| compound | symmetry | system | theory | computed minimum direct energy gap [eV] |
|---|---|---|---|---|
| monoclinic Be3ZnO3Se | Pm | +1.5% uniaxial strain along [100], other dimensions held | HSE06@PBE | 1.152 |
| cubic In3BP4 | P-43m | - | WC | 0.928 |